DFT results

formula & space group & system & functional & maximum spin magnetic moment on a single atom [μ_B] & strain-induced change in total energy [meV/atom] & uniaxial stress σ (positive in tension) [GPa] \\
\hline
FeRh2S4 & P-1 & +1% uniaxial strain along [001] & r2SCAN meta-GGA & 3.308 & 0.694 & 1.361 \\